DFT results

formula  symmetry  case  method  remark  result
Ca2Zn5Al2 intermetallic  P4/mmm  -  PET-OMAD-S (machine-learned potential)  -  elastic constant C11 71.34 GPa; elastic constant C12 34.93 GPa; elastic constant C13 48.95 GPa; elastic constant C33 61.95 GPa; elastic constant C44 -200.2 GPa
Pd2Al intermetallic  P6_3/mmc  on the lattice of Pd2Pb  PET-MAD-S 1.6 (machine-learned potential)  -  elastic constant C11 32.99 GPa; elastic constant C12 94.70 GPa; elastic constant C13 36.89 GPa; elastic constant C33 108.0 GPa; elastic constant C44 6.60 GPa
tungsten nickel silicide WNi2Si2  I4/mmm  -  DFT-PBEsol  doubtful: the cell is unstable against strain in DFT  elastic constant C11 231.7 GPa; elastic constant C12 274.5 GPa; elastic constant C13 186.3 GPa; elastic constant C33 328.9 GPa; elastic constant C44 78.03 GPa
Mg4Pt2PdAu  R-3m  -  PET-OMat-S (machine-learned potential)  -  elastic constant C11 167.3 GPa; elastic constant C12 83.52 GPa; elastic constant C13 60.35 GPa; elastic constant C33 189.4 GPa; elastic constant C44 19.36 GPa
FeIrPtGa intermetallic  F-43m  -  SevenNet-0 (machine-learned potential)  doubtful: the cell is unstable against strain in DFT  elastic constant C11 151.9 GPa; elastic constant C12 221.3 GPa; elastic constant C44 -117.3 GPa
Pd3Sn intermetallic  Fm-3m  on the lattice of Li3Sn  PET-MAD-S 1.6 (machine-learned potential)  -  elastic constant C11 77.13 GPa; elastic constant C12 101.6 GPa; elastic constant C44 40.13 GPa
TiCo5Pt4 intermetallic  P4/mmm  -  PET-OMat-S (machine-learned potential)  -  elastic constant C11 118.1 GPa; elastic constant C12 242.8 GPa; elastic constant C13 151.2 GPa; elastic constant C33 264.4 GPa; elastic constant C44 97.84 GPa
PtPdLiGa intermetallic  P4mm  -  DFT (r2SCAN)  doubtful: the cell is unstable against strain in DFT  elastic constant C11 121.0 GPa; elastic constant C12 164.1 GPa; elastic constant C13 101.7 GPa; elastic constant C33 210.3 GPa; elastic constant C44 63.78 GPa
vanadium lead oxide VPbO2  R-3m  -  DFT-PBEsol  doubtful: the cell is unstable against strain in DFT  elastic constant C11 147.5 GPa; elastic constant C12 163.9 GPa; elastic constant C13 75.51 GPa; elastic constant C33 214.3 GPa; elastic constant C44 10.02 GPa
MgCdY6Sn4  P4/mmm  -  DFT-PBEsol  doubtful: the cell is unstable against strain in DFT  elastic constant C11 43.14 GPa; elastic constant C12 83.37 GPa; elastic constant C13 56.88 GPa; elastic constant C33 75.92 GPa; elastic constant C44 4.23 GPa
MgIrLi2 intermetallic  I4/mmm  -  PET-MAD-S 1.6 (machine-learned potential)  -  elastic constant C11 75.80 GPa; elastic constant C12 116.4 GPa; elastic constant C13 43.90 GPa; elastic constant C33 76.15 GPa; elastic constant C44 39.32 GPa
RbICl2  P63/mmc  -  MACE-MPA-0 (machine-learned potential)  -  elastic constant C11 13.09 GPa; elastic constant C12 7.43 GPa; elastic constant C13 8.03 GPa; elastic constant C33 13.97 GPa; elastic constant C44 -1.15 GPa
CoPtPdCu intermetallic  F-43m  -  MACE-MPA-0 (machine-learned potential)  -  elastic constant C11 159.9 GPa; elastic constant C12 195.6 GPa; elastic constant C44 104.4 GPa
Ni4Rh5Zn  P4/mmm  -  MACE-MPA-0 (machine-learned potential)  -  elastic constant C11 173.3 GPa; elastic constant C12 215.3 GPa; elastic constant C13 186.9 GPa; elastic constant C33 233.8 GPa; elastic constant C44 119.1 GPa
barium iridium zinc sulfide Ba2IrZnS6  Fm-3m  -  MACE-MPA-0 (machine-learned potential)  -  elastic constant C11 56.46 GPa; elastic constant C12 50.56 GPa; elastic constant C44 -8.32 GPa
PdZn7  Fm-3m  -  SevenNet-0 (machine-learned potential)  -  elastic constant C11 94.84 GPa; elastic constant C12 75.96 GPa; elastic constant C44 -8.57 GPa
Mn3Co4 intermetallic  I4/mmm  -  MEAM (force field)  -  elastic constant C11 176.6 GPa; elastic constant C12 189.0 GPa; elastic constant C13 171.1 GPa; elastic constant C33 199.0 GPa; elastic constant C44 95.15 GPa
Co2Pb5 intermetallic  R-3m  on the lattice of Pt2Pb5  MACE-MPA-0 (machine-learned potential)  -  elastic constant C11 39.09 GPa; elastic constant C12 17.98 GPa; elastic constant C13 25.64 GPa; elastic constant C33 18.55 GPa; elastic constant C44 19.04 GPa
Pb2Hg2SeTe3  R-3m  -  PET-MAD-S 1.6 (machine-learned potential)  -  elastic constant C11 53.35 GPa; elastic constant C12 44.35 GPa; elastic constant C13 35.75 GPa; elastic constant C33 66.11 GPa; elastic constant C44 6.14 GPa
HfZr3Ti3Sn intermetallic  P3m1  -  PET-MAD-S 1.6 (machine-learned potential)  -  elastic constant C11 87.59 GPa; elastic constant C12 137.8 GPa; elastic constant C13 64.37 GPa; elastic constant C33 164.8 GPa; elastic constant C44 29.25 GPa
Cu3Ga intermetallic  Fm-3m  on the lattice of Co3Ga  MACE-MPA-0 (machine-learned potential)  -  elastic constant C11 190.8 GPa; elastic constant C12 196.8 GPa; elastic constant C44 122.2 GPa
TiCu3 intermetallic  Pm-3m  on the lattice of TiPd3  DFT (r2SCAN)  doubtful  elastic constant C11 55.69 GPa
TeF6  Im-3m  at 6 GPa  rev-vdW-DF2  -  elastic constant C11 149.6 GPa; elastic constant C12 11.17 GPa; elastic constant C44 -9.63 GPa
Mo2Al3  I4/mmm  on the lattice of Fe2Al3  DFT (r2SCAN)  -  elastic constant C11 275.3 GPa; elastic constant C12 484.9 GPa; elastic constant C13 358.1 GPa; elastic constant C33 373.0 GPa; elastic constant C44 242.5 GPa